Computed values

HSE06 predicts that O$_{12}$Sc$_6$Te (R$\bar{3}$) (remark: with a line 93% as strong at 427 cm⁻¹) has a HSE06 frequency of the most intense IR mode of 374 cm⁻¹.
HSE06+D3 gives LuScO3 (R-3) (remark: with a line 84% as strong at 415 cm⁻¹) a HSE06 frequency of the most intense IR mode of 324 cm⁻¹.
HSE06 predicts that orthorhombic CuGeO$_3$ (remark: relaxed again to an a axis 10% longer than its try's, with a line 98% as strong at 768 cm⁻¹) has a HSE06 frequency of the most intense IR mode of 530 cm⁻¹.
HSE06 gives BaGeLa$_2$Te$_2$ (P$\bar{3}$m1) (remark: with a line 93% as strong at 98 cm⁻¹) a HSE06 frequency of the most intense IR mode of 116 cm⁻¹.